Simulation summary

Y3Zn9Ge2 (yttrium zinc germanide) (space group Immm, No. 71) was studied in DFT-r2SCAN, where its atomic volume equals 18 Å3/atom.